First-principles data

At the PBEsol on HSE06 geometries level, Cl_{O}-Hf_{Zr} in monoclinic ZrO2 (P2_1/c) (charge 0, spin 1/2, on the O site with 3 Zr at a mean 2.09 Å, about C1 symmetry, nucleus: Zr with 6 O at 2.10 to 2.27 Å and 1 Cl at 2.44 Å, with the most spin) shows an integrated spin magnetization in the atom's Voronoi volume of 0.291 electrons.

At the PBEsol on HSE06 geometries level, P on Si's site next to a vacancy of Si in 3C-SiC (F-43m) (3C polytype, charge -1, spin 1, about Cs symmetry, nucleus: Si with 4 C at 1.82 to 1.91 Å, 1.82 Å from the atom with the most spin, mean of 2 alike) shows an integrated spin magnetization in the atom's Voronoi volume of 0.008 electrons.

According to DD-PBE0 on HSE06 geometries, O_{As}-Se_{As} in zinc-blende GaAs (F-43m) (charge +1, spin 1/2, about Cs symmetry, nucleus: Ga with 2 As at 2.46 Å and 1 Se at 2.58 Å, with the most spin) (remark: this charge is never the stable one) has an integrated spin magnetization in the atom's Voronoi volume of 0.374 electrons.

At the hybrid DFT (HSE06) level, Ta on Hf's site next to Zr on Hf's site in monoclinic HfO2 (P21/c) (charge 0, spin 1/2, about C1 symmetry, nucleus: Hf with 7 O at 2.04 to 2.25 Å, 3.44 Å from the atom with the most spin) shows an integrated spin magnetization in the atom's Voronoi volume of 0.007 electrons and an atomic d spin population ρd (PAW sphere) of 0.006 electrons.

At the hybrid DFT (HSE06) level, Bi on Si's site in diamond cubic Si (Fd-3m) (charge 0, spin 1/2, about Td symmetry, nucleus: Si with 4 Si at 2.35 to 2.36 Å, 5.78 Å from the atom with the most spin, mean of 12 alike) (remark: the cell is far too small for this state) shows an integrated spin magnetization in the atom's Voronoi volume of 0.004 electrons and a s-orbital spin population in the atom's PAW sphere of 0.002 electrons.

According to r2SCAN on HSE06 geometries, the point defect Sc_{La} in hexagonal La2O3 (P-3m1) (charge +1, spin 1/2, about Cs symmetry, nucleus: La with 7 O at 2.34 to 2.80 Å, 2.8 Å from the atom with the most spin, mean of 2 alike) has an integrated spin magnetization in the atom's Voronoi volume of -0.006 electrons.

At the DD-PBE0 on HSE06 geometries level, the point defect Cd_{Si} in zinc-blende Si0.5Ge0.5 (an ordered alloy, charge -1, spin 1/2, about Cs symmetry, nucleus: Ge with 3 Si at 2.37 to 2.38 Å and 1 Cd at 2.63 Å, with the most spin) (remark: sensitive to the k-mesh) shows an integrated spin magnetization in the atom's Voronoi volume of 0.239 electrons.

At the hybrid DFT (HSE06) level, the point defect Hg_{Ge} in alpha-Ge (at the measured lattice, charge -1, spin 1/2, about Cs symmetry, nucleus: Hg with 4 Ge at 2.50 to 2.59 Å, part of the defect, 2.59 Å from the atom with the most spin) (remark: probably depends on the cell's size; sensitive to the k-mesh) shows an integrated spin magnetization in the atom's Voronoi volume of 0.103 electrons, a s-orbital spin population in the atom's PAW sphere of -0.003 electrons, a l = 1 component of the spin population in the atom's PAW sphere of 0.053 electrons and an atomic d spin population ρd (PAW sphere) of 0.016 electrons.

At the r2SCAN on HSE06 geometries level, Hf_{Al}-Li_{Al} in wurtzite AlN (charge 0, spin 1/2, about C1 symmetry, nucleus: Al with 4 N at 1.87 to 1.89 Å, 1.89 Å from the atom with the most spin, the lower in isotropic coupling's size of 2 such) shows an integrated spin magnetization in the atom's Voronoi volume of -0.003 electrons.

At the r2SCAN on HSE06 geometries level, W_{Hf}-O_{i} in ordered Hf0.5Zr0.5O2 (Pc) (polar orthorhombic phase, Hf and Zr in alternate (001) planes, charge +1, spin 1/2, about C1 symmetry, nucleus: Hf with 7 O at 2.02 to 2.25 Å, 3.14 Å from the atom with the most spin) (remark: this charge is never the stable one) shows an integrated spin magnetization in the atom's Voronoi volume of -0.004 electrons.

At the r2SCAN on HSE06 geometries level, Ca_{Ga}-Fe_{Ga} in wurtzite GaN (charge 0, spin 2, about Cs symmetry, nucleus: Ga with 4 N at 1.92 to 1.96 Å, 3.25 Å from the atom with the most spin, mean of 2 alike) shows an integrated spin magnetization in the atom's Voronoi volume of 0.019 electrons.

According to PBEsol on HSE06 geometries, the point defect Mn_{Hf} in hafnon (HfSiO4) (charge +1, spin 2, about Cs symmetry, nucleus: Hf with 8 O at 2.06 to 2.38 Å, 3.9 Å from the atom with the most spin) (remark: the ground state is unsure) has an integrated spin magnetization in the atom's Voronoi volume of -0.006 electrons.

According to DD-PBE0 on HSE06 geometries, the point defect Os_{Ga} in 3C-GaP (charge 0, spin 1/2, about C3v symmetry, nucleus: P with 1 Os at 2.30 Å and 3 Ga at 2.37 Å, 2.3 Å from the atom with the most spin) has an integrated spin magnetization in the atom's Voronoi volume of 0.111 electrons.

At the hybrid DFT (HSE06) level, the point defect Re_{Si} in alpha-quartz SiO2 (charge +1, spin 1, about C2 symmetry, nucleus: Si with 4 O at 1.60 to 1.66 Å, 3.21 Å from the atom with the most spin, mean of 2 alike) shows an integrated spin magnetization in the atom's Voronoi volume of 0.009 electrons, a s-orbital spin population in the atom's PAW sphere of 0.002 electrons, a l = 1 component of the spin population in the atom's PAW sphere of 0.004 electrons and an atomic d spin population ρd (PAW sphere) of 0.003 electrons.